Computed values

Calculations on an O atom (bonded to 2 Ga and 1 Zn; 2.81 Å from the defect) at an O vacancy holding one H (charge -1; as H on metal; the missing O was bonded to 2 In and 1 Zn; nearest metals In at 1.6 Å, In at 1.8 Å, Zn at 2.2 Å, Zn at 2.6 Å and In at 3.4 Å) in InGaZnO4 (amorphous, low density, 5.24 g/cm³) with HSE06 on r²SCAN geometries (remark: such values missed their lab check; a learned potential made the glass; metals trap two of the electrons, and in HSE06 such forms are almost never as stable as charge +1; the sign means little, as η is near 1) yield a quadrupole coupling C_Q of ¹⁷O of 4.47 MHz.
Calculations on an Al atom occupying a Zn lattice site (Al_Zn) in cubic ZnS (lowest-energy configuration for each charge state) with r²SCAN (remark: not checked against measurements) yield an isotropic principal value of the elastic dipole (positive if it expands the crystal) (charge +1, Fermi level at the valence band top) of 1.5 eV.
Calculations on dicarbonyl(cyclopentadienyl)(ethyl)ruthenium adsorbed on hydroxylated ZrO2(-111) in the monoclinic phase, with 4.5 bridging OH/nm² (supercell area of 1.33 nm²) with transition-state theory on rev-vdW-DF2//r²SCAN+rVV10 (remark: not checked against measurements) yield a Arrhenius activation energy of molecular desorption (250 °C) of 0.60 eV, a log10 of the rate constant of molecular desorption in s⁻¹ (150 °C) of 11.6 and a log10 of the rate constant of molecular desorption in s⁻¹ (250 °C) of 12.9.
Calculations on Hf0.5Zr0.5O2 in the tetragonal P42/nmc phase with 6.25% titanium substitution on the cation sublattice (coherent with the (001) plane of the polar phase at 0% biaxial strain, in its own most stable orientation, one SQS supercell (Hf15Zr15Ti2O64)) with r²SCAN+rVV10 yield a volume per cation site of 33.30 Å³ and a mean in-plane stress (positive if tensile) of -0.8 GPa.
Calculations on rutile TiO2 with 2 Al_Ti and 1 V_O per 8-f.u. cell (lowest-energy config. found, (001) film, -1% biaxial strain, SG Cm, ideal rutile axes a ≤ b, single-domain, 0 K, const. strain) with r²SCAN+rVV10 with PBEsol's Born charges and ε∞ (remark: this method missed its lab check; undoped rutile TiO2 comes out much too soft) yield a lowest principal static permittivity of 27.3, a middle principal static permittivity of 33.9 and a highest principal static permittivity of 65.2.
With HSE06 on r²SCAN geometries, we obtain for an In atom (bonded to 5 O; to 6 O without the defect; 2.26 Å from the defect) at an O vacancy (charge +2; the missing O was bonded to 3 In; nearest metals In at 2.3 Å, In at 2.5 Å, In at 3.0 Å, In at 3.2 Å and In at 3.5 Å) in In-Ga-Zn oxide (amorphous, 10:1:1 metal atomic ratio) (remark: such values missed their lab check, which had only other elements; a learned potential made the glass) a quadrupole coupling C_Q of ¹¹⁵In of -238 MHz.
With r²SCAN+rVV10, we obtain for the reaction Hf* + 4 F* + 3 SiBr4(g) → HfFBr3(g) + 3 SiFBr3(g) at the added Hf atom (originally bonded to 6 F) on HfF4(100) with an extra HfF4 formula unit (cell area 1.52 nm²) (remark: this method missed its lab check on which materials etch) an overall reaction energy per atom removed of 1.03 eV.
With PBE0-D3(BJ)/SMD//B3LYP-D4, we obtain for the aqueous cleavage of the Mo-O bond of MoO2(OH)-OMoO2OH (a cluster model of MoO3) by H2PO4⁻ (3 further explicit waters, etchant at 1 mol/L, a path on which the metal first binds the new group) (remark: this method missed its lab check; the vibrations don't confirm a saddle; includes the metal's uptake of water; the metal may hold too few waters; forms with a further bridge, which can be much lower, were left out) a Gibbs energy of the second transition state relative to the separated reactants (Mo-O breaks, 25 °C) of -22.8 kJ/mol.
With PBEsol + defect scattering theory, we obtain for a Ti atom occupying an Al lattice site (Ti_Al) in NiAl [Pm-3m] (remark: not checked against measurements) a residual resistivity in the dilute limit of 6.49 μΩ cm per at.%.
Calculations on H⁺ release by C3H5N2⁺ in water to form its conjugate base C3H4N2 (ligand, in any protonation state: imidazole) with r²SCAN-D4/SMD//B3LYP-D4 with 12 explicit outer waters (remark: the method's mean absolute error on like measurements is 2.0 log units) yield a pKa at 25 °C of 5.0.
With r²SCAN, we obtain for an O atom (bonded to 1 In and 3 Zn; 3.01 Å from the defect) at an O vacancy (charge 0; the missing O was bonded to 1 In and 3 Zn; nearest metals In at 1.7 Å, Zn at 1.8 Å, Zn at 1.9 Å, Zn at 2.3 Å and Zn at 3.4 Å) in indium zinc oxide (amorphous, 1 In per 3 Zn) (remark: such values missed their lab check; a learned potential made the glass) a quadrupole coupling C_Q of ¹⁷O of -2.30 MHz and a field-gradient asymmetry η of 0.83.
With transition-state theory on PBE0-D3(BJ), we obtain for the gas-phase reaction ZnH2 + H2S → ZnH(SH) + H2 (remark: not checked against measurements; the barrier from the reactants' complex may be much higher) a log10 of the rate per molecule in s⁻¹ under 100 Pa of the co-reactant (200 °C) of -0.9, a log10 of the rate per molecule in s⁻¹ under 100 Pa of the co-reactant (300 °C) of 0.0 and a log10 of the rate per molecule in s⁻¹ under 100 Pa of the co-reactant (400 °C) of 0.7.
With r²SCAN+rVV10, we obtain for EtOH adsorbed on hydroxylated monoclinic HfO2(-111), with 2.3 terminal OH and 2.3 bridging OH per nm² (molecular adsorption, coverage 0.76 nm⁻²) (remark: not checked against measurements) an adsorption energy (negative if bound) of -1.49 eV.
With r²SCAN+rVV10, we obtain for thiophene adsorbed on amorphous Al2O3 with 7.2 OH/nm² (supercell area of 1.11 nm²) (remark: includes a surface proton's move; one patch of a glass that a learned potential made; the slab has a lower form) a change in the cell's dipole moment on adsorption (positive if its positive end points outward) of 0.01 e Å, a zero-point correction to the adsorption energy of 0.04 eV and a harmonic entropy of adsorption (250 °C, 1 bar) of -149 J/(mol K).
Calculations on the reaction Be (adatom) + In (top layer) → Be (top layer) + In (adatom) (incorporation of an adatom) on clean InP(110) (1.47 nm² cell) with r²SCAN+rVV10 (remark: its k-points omit Γ, so the gap may be too wide) yield a highest occupied level of the slab (with Be as an adatom, relative to vacuum) of -5.25 eV, a lowest unoccupied level of the slab (with Be as an adatom, relative to vacuum) of -3.58 eV, a highest occupied level of the slab (with Be in the top layer, and the In atom that it displaced as an adatom nearby, relative to vacuum) of -5.26 eV and a lowest unoccupied level of the slab (with Be in the top layer, and the In atom that it displaced as an adatom nearby, relative to vacuum) of -3.59 eV.
With transition-state theory on HSE06-D3(BJ)//r²SCAN+rVV10, we obtain for the reaction O-H* + Ru(EtCp)2 → O-Ru(EtCp)* + EtCpH (Ru(EtCp)2 = bis(ethylcyclopentadienyl)ruthenium) at a full inhibitor layer of (dimethylamino)trimethylsilane (bound by SiMe3(NMe2) + H* → SiC3H9* + C2H7N; 3.9 per nm²) on amorphous Ta2O5 with 4.7 OH/nm² (cell footprint 1.27 nm², gas pressure set to 10 Pa) (remark: not checked against measurements; crowded by its periodic images; from a constrained structure, not a true saddle; one patch of a glass that a learned potential made; the slab has a lower form; with estimated vibrations) a log10 of the rate constant of the reaction from the adsorbed state in s⁻¹ (250 °C) of -56.9.